First-principles data

Formula  Symmetry  System  Theory  Remark  Result
Ge(100)-(2×1):H (one H per dimer atom) with 18.8 O per nm² adsorbed  -  removal of one surface atom as GeO(g), lateral cell area of 1.28 nm²  r²SCAN+rVV10  not checked against measurements; a rebuilt layer, which a real surface needn't reach; an upper bound  energy of removal at the most favourable site found, using surface ligands where any are needed 4.02 eV
TS2 for the aqueous H₃PO₄ cleavage of the Ge-N bond in the GeF₃-NH₂ cluster modelling an oxidized Ge nitride surface  -  3 further explicit waters, etchant at 1 mol/L, associative path; at this point: Ge-O forms  ωB97M-V/SMD//B3LYP-D4  -  Wiberg bond order between the central Ge and the leaving N 0.55; IAO atomic charge at the Ge centre 1.87 e; leaving N atom charge (IAO) -0.75 e; Wiberg bond index (WBI) for the incipient Ge–O bond 0.04
short-circuited Ir/o-Hf₀.₅Zr₀.₅O₂/Ir heterostructure (polar Pca2_1 phase, all layers (111)-oriented)  -  6 cation planes thick, ordered alloy, fcc Ir strained to fit the film, abrupt single-domain model, polarization counted from cubic fluorite, with 1/2 F added for each outermost cation at its top interface, polarized away from the top interface, planes counted from the interface that the polarization points away from  r²SCAN+rVV10  not checked against measurements  DOS at the Fermi level in cation layer 1 0.027 per eV per cation; DOS at the Fermi level in cation layer 2 0.0013 per eV per cation; DOS at the Fermi level in cation layer 3 8.1e-05 per eV per cation; DOS at the Fermi level in cation layer 4 0.00019 per eV per cation; DOS at the Fermi level in cation layer 5 0.0041 per eV per cation; DOS at the Fermi level in cation layer 6 0.072 per eV per cation
C diffusion along the coincidence interface of Ir(111) with two sheets of graphene  -  supercell with 13:16 surface unit cells, rotation angle 13.9°, in-plane strains in graphene of -0.5% and -0.5%  RPBE+D4  the same calculation in r2SCAN missed its lab check; an idealized interface  ΔE for moving the solute from its most stable bulk Ir site to the segregation site (negative = downhill) -2.21 eV
*CH₃CHC → *CH₂CHC + *H over Pt(111)  -  -  harmonic transition-state theory on rev-vdW-DF2  this method missed its lab check on barriers  200 °C forward rate constant, log10(k/s⁻¹) 4.3; 300 °C forward rate constant, log10(k/s⁻¹) 5.8; 400 °C forward rate constant, log10(k/s⁻¹) 6.9; log10 kb (s⁻¹ per site, unit coverages) at 300 °C 6.5
Langmuir–Hinshelwood step Al(CH₃)₃* + RhCl(PF₃)₂* → Al(CH₃)₃Cl* + Rh(PF₃)₂* on Rh(100)  -  -  r²SCAN+rVV10//rev-vdW-DF2  this method puts whole depositions too far uphill; a bond is so stretched that an adsorbate may be little more than its pieces; a ligand is bound by another atom than usual  surface reaction energy ΔE, each adsorbate in its own cell 1.25 eV
β-Si3N4  P63/m  Mg on Si's site next to interstitial O, charge -1, spin 1/2, about Cs symmetry, nucleus: Si with 4 N at 1.71 to 1.79 Å, 2.5 Å from the atom with the most spin, mean of 2 alike  HSE06 hybrid DFT  the isotropic part lacks core polarization  smallest-magnitude principal value of the ²⁹Si hyperfine tensor -0.41 MHz; intermediate-magnitude principal value of the ²⁹Si hyperfine tensor -1.57 MHz; ²⁹Si A-tensor eigenvalue of greatest magnitude -8.18 MHz
wurtzite AlN  P63mc  Ge on Al's site next to Hf on Al's site, charge -1, spin 1/2, about Cs symmetry, nucleus: N with 4 Al at 1.89 to 1.91 Å, 3.5 Å from the atom with the most spin, mean of 2 alike  PBEsol on HSE06 geometries  -  ¹⁴N Fermi contact hyperfine constant 6.12 MHz; ¹⁴N anisotropic hyperfine constant b (A∥ = a + 2b) 0.51 MHz; CQ(¹⁴N) 0.16 MHz; integrated spin magnetization in the atom's Voronoi volume 0.021 electrons
3C-SiC  F4̄3m  Cu replacing Si, 3C polytype, charge +1, spin 1, about C3v symmetry, nucleus: Si with 4 C at 1.87 to 1.90 Å, 3.13 Å from the atom with the most spin, mean of 3 alike  PBEsol on HSE06 geometries  the isotropic part lacks core polarization  ²⁹Si isotropic hyperfine coupling constant -1.47 MHz; axial spin-dipolar term b of the ²⁹Si A-tensor (A∥ = a_iso + 2b) -0.58 MHz
a-In-Ga-O (cation ratio In:Ga = 1:2)  -  Ga atom (bonded to 4 O; to 5 O without the defect; 2.33 Å from the defect) at an O vacancy with two H 3.5 and 4.1 Å away (charge 0; as two H on metals; the missing O was bonded to 1 In and 2 Ga; the metals nearest to the vacant site are Ga at 2.0 Å, In at 2.0 Å, Ga at 2.3 Å, In at 3.0 Å and In at 3.5 Å)  r2SCAN meta-GGA  not checked against measurements; a learned potential made the glass; with the core hole its sign may differ  Ga 1s XPS binding energy shift (initial-state approximation) referenced to the mean of all Ga sites in the defect-free film 0.42 eV; change in the atom's initial-state Ga 1s binding energy on introducing the defect 0.75 eV
LiTaO₃  R3c  LiNbO₃ structure, (112̄0) biaxial tension, equal in-plane strains, zero out-of-plane normal stress  r2SCAN meta-GGA  -  E_strain at 0.8% biaxial strain 1.1 meV per atom; E_strain at 2% biaxial strain 7.4 meV per atom; E_strain at 4% biaxial strain 28.3 meV per atom; E_strain at 6% biaxial strain 59.4 meV per atom
GaAs  F-43m  N on As's site at the Ga core of the 30° Shockley partial, Burgers vector 1/6⟨112⟩, line along ⟨110⟩, glide plane (111), core structure: glide set, with its core atoms paired along the line, one defect per 16.0 Å of line  dielectric-dependent r²SCAN hybrid on r²SCAN geometries  the same calculation in r2SCAN missed its lab check in Si  dislocation binding energy of the defect with charge 0, positive if attractive 0.46 eV
an N dangling bond (backed by three Ga) with added F near the interface of Al2SiO5 on GaN(0001)  -  1.2 Å into the GaN from interface 2, the N face, (000-1), of GaN against Al2SiO5  HISS  one site in one model; the site was built around H, so may be tight; a lower structure may be missing; not checked against measurements  binding energy Eb referenced to an isolated F atom, positive for a bound state, with the defect charge unchanged at 0 2.54 eV; F binding energy Eb (free-atom reference, EF at the GaN VBM, positive = bound) 2.54 eV
C on O's site with added H near the interface of amorphous HfO2 on amorphous InGaZn4O7  -  0.2 Å into the amorphous HfO2 from interface 1  HSE06 hybrid DFT  one site in one model; the passivant doesn't stay bonded at the defect  spin-only total magnetic moment of the supercell, charge state +2 1 μ_B; maximum Hirshfeld spin moment on a single atom (C), charge state +2 0.53 μ_B
C dangling bond (backed by three Si, a C adatom over a second-layer C) with P in place of the C near the interface of SiO2 on the polar faces of 4H-SiC  -  a-SiO₂, 0.4 Å from interface 1 with the Si-terminated (0001) face of 4H-SiC  r2SCAN meta-GGA  one site in one model; shallow levels aren't counted  trap charge state in equilibrium with EF at Ev of 4H-SiC 2 e; stable charge q for a Fermi energy at the 4H-SiC conduction-band edge 0.00 e
HCOOH* → HCO* + OH* on Mo(110) precovered with 6.2 O atoms/nm²  -  simulation cell of 1.12 nm² in the surface plane  rev-vdW-DF2  not checked against measurements  surface reaction energy ΔE, each adsorbate in its own cell -1.32 eV
O₃/α-cristobalite SiO₂(101) with 4.9 Cl nm⁻²  -  coverage 0.61 per nm², reacted: O3Cl (with Cl from the surface, on Si)  HSE06-D3//r²SCAN+rVV10  not checked against measurements; other products may be lower  reactive adsorption energy relative to the gas-phase molecule (negative = exothermic) -0.34 eV
ferroelectric orthorhombic HfO₂  -  Mg replacing Hf, charge -1, spin 1/2, about C1 symmetry, nucleus: O with 3 Hf at 2.05 to 2.15 Å, 2.76 Å from the atom with the most spin  HSE06 hybrid DFT  this charge is never the stable one; the electron may be partly the host's own  net p-electron spin within the atom's projector augmented-wave sphere 0.021 electrons
beta-Ga₂O₃  C2/m  complex of Ge replacing Ga and Fe replacing Ga, charge 0, spin 2, on the Ga site with 4 O at a mean 1.84 Å and the Ga site with 6 O at a mean 2.00 Å, about C1 symmetry, nucleus: O with 2 Ga at 1.81 Å and 1 Fe at 2.00 Å, 2.0 Å from the atom with the most spin  r²SCAN on HSE06 geometries  in a test radical the isotropic part was over 25% off the all-electron value  ¹⁷O isotropic hyperfine coupling constant -16.5 MHz; anisotropic part b of the ¹⁷O hyperfine interaction (A∥ = a_iso + 2b) -1.26 MHz
the aqueous cleavage of the B-O bond of B(OH)2-OSi(OH)3 (a cluster model of borosilicate glass) by HF2⁻  -  2 further explicit waters, etchant at 1 mol/L, associative path  B3LYP-D4/C-PCM  this method missed its lab check  ΔG(lower → upper point) at T = 25 °C using the barrier-determining pair from ωB97M-V 40.1 kJ mol⁻¹
diffusion of the Si self-interstitial along the coincidence interface of Si-terminated NiSi2(111) with Ta-terminated WC-type TaN(0001)  -  7:12 coincidence cell, rotation angle 10.9°, TaN strained by -1% and -1%  r2SCAN meta-GGA  this method missed its lab check; an idealized interface; a path might leave an antisite behind  migration activation energy Ea,m parallel to [1̄01] 1.89 eV; migration activation energy Ea,m parallel to [12̄1] 1.89 eV
initially bare Ru(10-10), after adsorbing 8.7 I per nm²  -  reaction HI(g) → I(surface) + 1/2 H2(g), 0.92 nm² cell  rev-vdW-DF2//r²SCAN+rVV10  r2SCAN+rVV10 missed its lab check; its electronic state is in doubt; r2SCAN+rVV10's magnetism here may be an artefact  mean reaction energy between zero coverage and this coverage -1.93 eV
the gas-phase ligand exchange Pt(CH3)2(cod) + BCl3 → Pt(CH3)(cod)Cl + BCl2CH3  -  cod: 1,5-cyclooctadiene  ωB97M-V//ωB97X-D3(BJ)  -  Eckart tunnelling correction κ for the highest-energy TS at 100 °C 1; Eckart tunnelling correction κ for the highest-energy TS at 200 °C 1; Eckart tunnelling correction κ for the highest-energy TS at 300 °C 1; Eckart tunnelling correction κ for the highest-energy TS at 400 °C 1
GaAl₃P₄  P4̄3m  Cd replacing Ga, alloy with ordered site occupancies  DD-RSH-CAM  this charge state isn't settled  nearest-neighbour distance dNN of Cd (neighbour: P), charge +1 2.50 angstrom; off-centre displacement of the Cd atom at charge +1 0.07 angstrom; nearest-neighbour distance dNN of Cd (neighbour: P), charge 0 2.50 angstrom; off-centre displacement of the Cd atom at charge 0 0.05 angstrom; nearest-neighbour distance dNN of Cd (neighbour: P), charge -1 2.52 angstrom; off-centre displacement of the Cd atom at charge -1 0.01 angstrom
Si₀.₅Ge₀.₅(100) (2×1), H-capped on every dimer atom, with 13.1 nm⁻² of extra O added  -  recoil ejection of SiO2(OH)2 from the surface, kick along the outward normal to the group SiO2(OH)2 as a whole with ligands that it shared with its neighbours, which has 1 O-Ge and 1 O-Si bonds to the surface and whose Si lies 1.80 Å below the highest atom, 1.22 nm² cell at 0 K, one trajectory after a recoil of 12.43 eV, the departing fragment being the kicked atoms with any ligands that hung on them, less any that have broken away  r²SCAN molecular dynamics  may be off, as the trajectory didn't conserve energy well  kinetic energy associated with the fragment's normal velocity at 184.32 fs 0.28 eV
a-In-Ga-O (cation ratio In:Ga = 3:1)  -  O atom (bonded to 3 In; 2.44 Å from the defect) at an O vacancy holding two H (charge +2; as one H on metal and a hydroxyl; the missing O was bonded to 3 In and 1 Ga; nearest metals Ga at 2.0 Å, In at 2.1 Å, In at 2.2 Å, In at 2.4 Å and In at 3.6 Å)  r2SCAN meta-GGA  such values missed their lab check; a learned potential made the glass  ¹⁷O NMR quadrupolar coupling parameter C_Q 4.03 MHz; ηQ 0.80
WF₆ on hydroxylated MgO(111) with a bridging-OH density of 13.1 per nm²  -  molecularly adsorbed at 1.09 per nm²  ωB97M-V//r²SCAN+rVV10  not checked against measurements; at best metastable, as a reacted form is lower in r2SCAN+rVV10; a bond of the surface opens  adsorbate binding energy Eb (more negative = stronger binding) -1.81 eV
amorphous Ga-Zn oxide (Ga:Zn = 5:1)  -  mean spectrum of 8 random O atoms, defect-free, quenched sample 8, 1 eV broadening, energy scale calibrated to ZnO's measured peak  r²SCAN with a full core hole  such values missed their lab check; a learned potential made the glass  oxygen K-edge photoabsorption onset (defined by σ reaching 0.25 Mb) 532.79 eV; O K-edge XAS intensity-weighted average energy (IWAE, 528–548 eV) 538.80 eV; energy position E_max of the only O K-edge XAS maximum 534.7 eV
reaction Al(N(CH3)2)3* → Al(N(CH3)2)2* + N(CH3)2* on Al-terminated RuAl(100) precovered with 3.1 N(CH3)2 per nm²  -  simulation cell of 1.61 nm² in the surface plane  harmonic transition-state theory on RPBE//rev-vdW-DF2  the layer rearranges into a higher form than its reference, and a lower one may exist; the search may have missed a lower arrangement of the layer; may be too fast, as any rise to the separated fragments isn't counted; the reactant is unbound in this method, so this means little  200 °C forward rate constant, log10(k/s⁻¹) 5.1; 300 °C forward rate constant, log10(k/s⁻¹) 6.5; 400 °C forward rate constant, log10(k/s⁻¹) 7.5
one fluorine atom introduced into the amorphous Ir₄₅Ta₅₅ structure  -  single cell, highest saddle along the lowest-barrier percolating path, neighbours Ta at 2.06, 2.07, 2.10, 2.43 Å, no ZPE  PBEsol on rescaled r²SCAN geometries  not checked against measurements; a site's energy may be too low, if the glass itself settled; a most stable site has a host atom moved to another place, and a lower one may have been missed; the search's rougher settings may have chosen the wrong site or path; an unconverged hop may be higher; for H in metallic glasses such barriers are mostly above the measured ones; a learned potential made the glass  diffusivity activation energy (Ea) 2.37 eV
H interstitial near the amorphous Al₂O₃/amorphous SiO₂ interface  -  within amorphous SiO₂, 3.6 Å off interface 1, attached to 1 O in charge state q = +1, to 1 Si in charge state q = -1  TASK  one site in one model; its depth differs with its charge; the same calculation in HSE06 missed its lab check  (+1/-1) charge transition level above the VBM of amorphous Al₂O₃ 3.28 eV
BaF₂ (bulk)  Fm-3m  etch reaction BaF2(s) + 2 HCOOH(g) → Ba(HCOO)2(g) + 2 HF(g)  rev-vdW-DF2//r²SCAN+rVV10  only r2SCAN+rVV10 has a lab check's verdict  overall ΔE per removed atom 3.42 eV